We ran DFT-PBEsol on LiBaInBi2 [I-4m2] and found that its enthalpy of formation is -0.60 eV/atom.
We ran HISS+SOC on W4Nb3Mo [Cm] (+1.5% biaxial strain in the (001) plane) and found that its computed band gap is 0.00 eV.
When MgZn5S3Se3 [P3m1] is calculated with DFT-r2SCAN, the lowest ω_opt(Γ) (< 0 if imaginary) is 33.84 cm^-1, the lattice thermal conductivity perpendicular to the c axis at room temperature is 13.41 W/mK and the mean phonon thermal conductivity κ_ph at room temperature, excluding phonon-isotope scattering is 12.04 W/mK.
We ran PET-OMat-S+D3(BJ) (machine-learned potential) on YScInN3 [Imm2] and found that its average volume per atom is 12.8 A^3/atom.
We ran SCAN+rVV10 on Pb4SnS3Se2 [Imm2] (-3% biaxial strain in the (100) plane) and found that its elastic strain energy is 15.97 meV atom⁻¹ and its average in-plane normal stress (+ tensile, − compressive) is -3.301 GPa.
When TaPt3 [Fmmm] is calculated with DFT-r2SCAN, the density of electronic states g(E) within roughly 0.4 eV on either side of the Fermi level is 0.399 states/eV per atom.
When Ta4Au [Fmmm] is calculated with PET-OMAD-S (machine-learned potential), the enthalpy of formation is -0.04 eV/atom.
When RbKO2 [C2/c] (+2.25% uniaxial strain along [001]) is calculated with DFT-HSE06, the lowest ω_opt(Γ) (< 0 if imaginary) is 62.41 cm^-1.
When Mg2AsP7 [P1] is calculated with GW (G0W0 from PBE), the computed lowest direct band-gap energy E_dir is 1.036 eV.
When La3InO [P4/mmm] is calculated with DFT-r2SCAN, the bulk resistivity × MFP, c direction is 22.19 10⁻¹⁶ Ω m².
When MgPt6Ga [P4/mmm] is calculated with DFT-HSE06, the computed band gap is 0.00 eV.
When CdAlSiN3 [P21] (-1.5% biaxial strain in the (100) plane) is calculated with DFT-PBEsol, the computed lowest direct band-gap energy E_dir is 2.925 eV.
We ran PET-OMat-S (machine-learned potential) on SnCd2Te3 [Ama2] and found that its bulk modulus K is 43 GPa.
When Pb3Hg2ZnS6 [P3m1] is calculated with PET-OMAD-S (machine-learned potential) (remark: without LO-TO splitting), the ω_max(Γ) is 303 cm^-1.
We ran SCAN+rVV10 on Sc3WO [Pm-3m] and found that its density of electronic states g(E) within roughly 0.2 eV on either side of the Fermi level is 0.485 states/eV per atom.
We ran TM on LaOs2Al2B [P4/mmm] and found that its average volume per atom is 16.6 A^3/atom.
When ditantalum silicide [I4/mcm] (-3% biaxial strain in the (001) plane) is calculated with DFT-HSE06, the computed band gap is 0.00 eV. As measured, unstrained Ta2Si (I4/mcm) has a band gap of 0 eV (metallic, no gap).
When Zr3Hf2AlC2 [P3m1] is calculated with SevenNet-0 (machine-learned potential), the VRH shear modulus G is 41.72 GPa, the isotropic Young's modulus in the Voigt–Reuss–Hill (VRH) scheme is 112.0 GPa, the elastic stiffness coefficient c11 is 191.3 GPa, the elastic stiffness coefficient c12 is 87.84 GPa, the elastic stiffness coefficient c13 is 88.43 GPa and the elastic stiffness coefficient c33 is 162.2 GPa.
When Ta2Nb3CN4 [P3m1] is calculated with DFT (LDA), the average volume per atom is 10.6 A^3/atom.
When TiRu2Al3 [P4/mmm] is calculated with DFT-r2SCAN, the enthalpy of formation is -0.64 eV/atom.
We ran DFT-r2SCAN on GePb4C [Cm] (remark: without LO-TO splitting) and found that its ω_max(Γ) is 619 cm^-1.
When NaLiPd3O4 [Imm2] is calculated with DFT-PBEsol, the average volume per atom is 11.8 A^3/atom.
When LaMnAs [P4/nmm] is calculated with vdW-DF-C09, the net magnetic moment μ is 0.34 μB per atom.
We ran optPBE-vdW on VRh [Pm-3m] and found that its computed band gap is 0.00 eV.